According to LDA, neutral lithium on the palladium site (LiPd) in Heusler LiPd₂Ge (32-atom simulation cell) (remark: doubtful: the average over energy may be far from the value at the Fermi level itself, and can even change the other way) has a density of states N(E) averaged over approximately EF ± 0.4 eV of 0.406 states/eV per atom. At the LDA level, ZrTiSi₄ in Pm shows a density of states N(E) averaged over approximately EF ± 0.4 eV of 0.298 states/eV per atom. According to PBEsol, a tungsten-for-tantalum substitution (WTa) in Ti₂TaAl₅ in P4/mmm (1 in every 4 substituted) has a density of states N(E) averaged over approximately EF ± 0.4 eV of 0.518 states/eV per atom. At the PBEsol level, NaMg₄Sc in F-43m shows a density of states N(E) averaged over approximately EF ± 0.4 eV of 0.805 states/eV per atom. At the PBE level, Ni₆In₂BiSb in Pmm2 shows a density of states N(E) averaged over approximately EF ± 0.4 eV of 0.590 states/eV per atom. At the optB86b-vdW level, Ni₂GeSi in Pmc2₁ shows a density of states N(E) averaged over approximately EF ± 0.4 eV of 0.310 states/eV per atom. At the PBE level, TaB₂ in Cmmm shows a density of states N(E) averaged over approximately EF ± 0.4 eV of 0.331 states/eV per atom, a direction-averaged Drude plasma frequency of 8.992 eV and an orientation-averaged ρλ product of 5.923 10⁻¹⁶ Ω m². According to TPSS, Hf2ZrC3 in P-3m1 has a density of states N(E) averaged over approximately EF ± 0.4 eV of 0.147 states/eV per atom. At the r2SCAN level, Ti2WGe6 in C222 shows a density of states N(E) averaged over approximately EF ± 0.4 eV of 0.324 states/eV per atom. At the PBE+rVV10L level, SrCdAl₂Sb in P3m1 shows a density of states N(E) averaged over approximately EF ± 0.4 eV of 0.315 states/eV per atom. At the TPSS level, a selenium-for-sulfur substitution (SeS) in NiPS in P2₁3 (1 in every 8 substituted) shows a density of states N(E) averaged over approximately EF ± 0.4 eV of 0.516 states/eV per atom. At the r2SCAN level, the neutral titanium vacancy (Vac_Ti) in HfTiVN₃ in P3m1 (24-atom simulation cell) shows a density of states N(E) averaged over approximately EF ± 0.4 eV of 0.402 states/eV per atom. According to vdW-DF2, V₄Zn₅ in I4/mmm (remark: doubtful: the average over energy may be far from the value at the Fermi level itself, and can even change the other way) has a density of states N(E) averaged over approximately EF ± 0.4 eV of 0.647 states/eV per atom. According to PBEsol, a bismuth-for-germanium substitution (BiGe) in WGeSi in I4mm (1 in every 9 substituted) has a density of states N(E) averaged over approximately EF ± 0.4 eV of 0.219 states/eV per atom. According to PBE, NiPtGeSi in Pm has a density of states N(E) averaged over approximately EF ± 0.4 eV of 0.330 states/eV per atom and a Ni₂GeSi–Pt₂GeSi mixing energy (P21/m endmembers as reference) of 10.35 meV atom⁻¹. According to LDA, a cadmium-for-indium substitution (CdIn) in InGaScSb₃ in I4mm (1 in every 5 substituted) has a density of states N(E) averaged over approximately EF ± 0.4 eV of 0.477 states/eV per atom. According to PBE, a neutral Co-on-Al antisite in B2 CoAl in Pm-3m (32-atom cell) has a density of states N(E) averaged over approximately EF ± 0.4 eV of 0.599 states/eV per atom, a spin polarisation in the vicinity of the Fermi level of -9.89 %, a net spin magnetic moment per cell of 3.318 Bohr magnetons and a maximum spin magnetic moment on a single atom of 1.577 Bohr magnetons. According to LDA, TaSiAs in P4/nmm has a density of states N(E) averaged over approximately EF ± 0.4 eV of 0.247 states/eV per atom. At the LDA level, Mg₆SnAs in Amm2 shows a density of states N(E) averaged over approximately EF ± 0.4 eV of 0.364 states/eV per atom. According to PW91, CuAl in P-6m2 has a density of states N(E) averaged over approximately EF ± 0.4 eV of 0.251 states/eV per atom. According to LDA, WS2O in P4/mmm has a density of states N(E) averaged over approximately EF ± 0.4 eV of 0.316 states/eV per atom. At the PBEsol level, the neutral selenium vacancy (VSe) (site 4 of 4) in TaW₃Se₈ in Pmm2 (24-atom simulation cell) (remark: doubtful) shows a density of states N(E) averaged over approximately EF ± 0.4 eV of 0.308 states/eV per atom. According to PBEsol, CuGaAl₄O₈ in F-43m has a density of states N(E) averaged over approximately EF ± 0.4 eV of 0.059 states/eV per atom. According to PBEsol, TaMo in Cmmm has a density of states N(E) averaged over approximately EF ± 0.4 eV of 0.700 states/eV per atom. At the PBEsol level, a hafnium-for-niobium substitution (HfNb) (3-fold site) in Nb₄C₃Si MAX phase (dopant: Hf, 4.17%) shows a density of states N(E) averaged over approximately EF ± 0.4 eV of 0.401 states/eV per atom. According to GFN1-xTB (tight binding), an arsenic-for-sulfur substitution (AsS) (site 1 of 7) in NbW₃S₇Se in P3m1 (1 in every 21 substituted) (remark: doubtful: the average over energy may be far from the value at the Fermi level itself, and can even change the other way) has a density of states N(E) averaged over approximately EF ± 0.4 eV of 0.379 states/eV per atom. At the LDA level, an antimony-for-magnesium substitution (SbMg) (next to 6 Te) in CdMg₄SeTe₄ in R-3m (dopant: Sb, 6.25%) shows a density of states N(E) averaged over approximately EF ± 0.4 eV of 0.099 states/eV per atom. At the revPBE level, neutral tantalum on the beryllium site (TaBe) (14-fold site) in Be₁₂Ta in C2/m (26-atom simulation cell) shows a density of states N(E) averaged over approximately EF ± 0.4 eV of 0.184 states/eV per atom. At the r2SCAN+rVV10 level, Ti2Se3Te in P3m1 shows a density of states N(E) averaged over approximately EF ± 0.4 eV of 0.464 states/eV per atom. According to PBE, TaMoSe₄ in P-6m2 has a density of states N(E) averaged over approximately EF ± 0.4 eV of 0.365 states/eV per atom. At the PBE level, a two-dimensional structure of TiSSe (remark: doubtful) shows a density of states N(E) averaged over approximately EF ± 0.4 eV of 0.231 states/eV per atom. At the WC level, Ti2AlN in P63/mmc shows a density of states N(E) averaged over approximately EF ± 0.4 eV of 0.443 states/eV per atom.